Computed values

compound; space group; method; remark; E_mix (ref. ScFePt2 and ZrFePt2, both P4/mmm) [meV/atom]
ZrSc2Fe3Pt6; C2/m; DFT-LDA; doubtful: it includes the strain energy of another functional's geometry; -4.289